DFT results

1. Y$_3$Al$_5$O$_{12}$ garnet, hafnium replacing yttrium (Hf$_\text{Y}$): DD-RSH-CAM (remark: a lower state may be missing; a further charge may be stable; this method missed its lab check) highest stable defect charge state 1 e
2. surface reaction MoCl$_4$_ads → MoCl$_3$_ads + Cl_ads on Mo(110) with 5.3 × 10¹⁴ cm⁻² of preadsorbed H, surface cell area 1.12 nm²: harmonic transition-state theory on rev-vdW-DF2 (remark: this method missed its lab check on clean surfaces' barriers; the barrier may be too low, as DFT didn't follow the whole path; may be too fast, as any rise to the separated fragments isn't counted) log10 of the reactive sticking probability at 300 °C, assuming no blocking by the layer 0.0
3. amorphous SiO$_2$ with 4.1 OH groups/nm², C atom (bonded to 2 H, N and C; C-N 1.46 Å, C-C 1.52 Å; one of 3 alike) of intact adsorbed Hf(NEtMe)4, adsorbate coverage of 0.69 per nm²: r2SCAN ΔSCF on r2SCAN+rVV10 geometries (remark: not checked against measurements; one small patch, and a learned potential made the glass; the surface is metastable, as it has a lower form; at best metastable, as a reacted form is lower) ΔBE(C 1s) vs. gas-phase TEMAHf (reference C bonded to 2 H, N and C) 0.06 eV, initial-state part of the C 1s shift (relative to C bonded to 2 H, N and C in gaseous Hf(NEtMe)4) 0.77 eV, final-state (screening) part of the C 1s shift (relative to C bonded to 2 H, N and C in gaseous Hf(NEtMe)4) -0.71 eV
4. wurtzite AlN alloyed with Li and P at 8.33% and 8.33% of the cation sites, respectively, fully relaxed Al$_{40}$Li$_4$P$_4$N$_{48}$ supercell, one special quasi-random structure: r2SCAN+rVV10 average Z*$_{Born}$(Al) for directions perpendicular to c 2.57 e, average Born effective charge of Al along the c axis 2.74 e, average Z*$_{Born}$(Li) for directions perpendicular to c 0.90 e, average Born effective charge of Li along the c axis 1.00 e, average Z*$_{Born}$(P) for directions perpendicular to c 3.52 e, average Born effective charge of P along the c axis 3.44 e